[r2SCAN-D4//ωB97X-D3(BJ)] gas-phase dissociative electron attachment e⁻ + V(NtBu)F3 → VF3 + NtBu⁻ (remark: not checked against measurements): 0 K thermochemical limit for the reaction = 3.91 eV
[r2SCAN-D4//ωB97X-D3(BJ)] the gas-phase dissociative electron attachment e⁻ + Ti(vinyl)(NMe2)3 → Ti(NMe2)3⁻ + C2H3 (remark: not checked against measurements; a ground state's spin is unsure): 0 K thermochemical limit for the reaction = 3.09 eV